Computed values

## O$_3$SbSc (space group R3m, No. 160)
HSE06 hybrid DFT results
volume per atom: 14.9 Å^3/atom

## Al$_3$CuRu$_2$ (space group P4/nmm, No. 129)
r²SCAN+SOC results
volume per atom: 13.1 Å^3/atom

## Pd$_6$Pt$_2$Rh (space group Immm, No. 71)
HSE06 hybrid DFT results
volume per atom: 14.8 Å^3/atom

## YZnRhGe2 (space group I-4m2)
r²SCAN+rVV10 results
volume per atom: 17.3 Å^3/atom

## LaPd$_4$Pt (space group Cmmm, No. 65)
DFT (PBEsol) results
volume per atom: 18.0 Å^3/atom

## InGa3Al8As12 (space group Cm)
GFN1-xTB (tight binding) results
volume per atom: 22.4 Å^3/atom

## Co$_2$FeGeSi (space group Pmma, No. 51)
MACE-MPA-0 (machine-learned potential) results
volume per atom: 12.3 Å^3/atom

## RbHS (space group R3m)
PET-OMat-S (machine-learned potential) results
volume per atom: 27.9 Å^3/atom

## NbVCu4 (space group C2/m)
r2SCAN meta-GGA results
volume per atom: 12.9 Å^3/atom

## Bi$_2$LuO$_8$Y (space group C2, No. 5)
HSE06 hybrid DFT results
volume per atom: 12.9 Å^3/atom

## InSnSb (space group P3m1)
SevenNet-l3i5 (machine-learned potential) results
volume per atom: 30.9 Å^3/atom

## CoNiPt$_2$ (space group P4/mmm, No. 123)
EAM (force field) results
volume per atom: 12.8 Å^3/atom